First-principles data

formula & space group & system & method & ⁶⁹Ga quadrupole coupling constant [MHz] & net spin within the atom's Voronoi cell [electrons] \\
\hline
wurtzite GaN & P63mc & interstitial Co, charge +1, spin 1, about C3v symmetry, nucleus: Ga with 4 N at 1.94 to 1.96 Å, 3.81 Å from the atom with the most spin, mean of 3 alike & PBEsol on HSE06 geometries & -2.86 & 0.002 \\
beta-Ga2O3 & C2/m & Mn on Ga's site, charge 0, spin 2, on the Ga site with 6 O at a mean 2.00 Å, about C1 symmetry, nucleus: Ga with 6 O at 1.90 to 2.13 Å, 3.06 Å from the atom with the most spin & PBEsol on HSE06 geometries & 10.7 & 0.006 \\